{"compound": "Mn₆AlBSb", "space_group": "#174", "system": "spins ferromagnetic", "method": "SCAN", "computed E_g [eV]": 0.00}
{"compound": "CdZnCl₂Br₂", "space_group": "#8", "system": "+3% biaxial strain in the (100) plane", "method": "DFT (LDA)", "harmonic average of the effective mass of holes over crystal directions [m_e]": 1.429}
{"compound": "SnGe₂O₆", "space_group": "#5", "method": "TPSS", "K_0 [GPa]": 25}
{"compound": "HfTe2", "space_group": "Pa-3", "method": "DFT (LDA)", "cell volume per atom [Å^3/atom]": 27.9}